Compound & System & Method & Remark & Initial-state ΔBE(Zn 1s) vs. the Zn mean in the defect-free film [eV] & Defect-induced initial-state shift in the Zn 1s binding energy of the same atom [eV] \\
\hline
melt-quenched amorphous InGaZnO4 (quench rate 270 K/ps) & Zn atom (neighbours O at 1.85, 1.88, 2.08 and 2.09 Å; nearest metal In at 3.10 Å; 2.75 Å from the defect) at interstitial H (charge +1; as a hydroxyl; nearest metals In at 2.4 Å, In at 2.6 Å, Zn at 2.8 Å, Zn at 2.8 Å and Ga at 2.8 Å) & DFT (r2SCAN) & not checked against measurements; a learned potential made the glass; without the cell's charged background, about 0.2 eV higher per unit of positive charge; with the core hole its sign may differ & -0.06 & 0.56 \\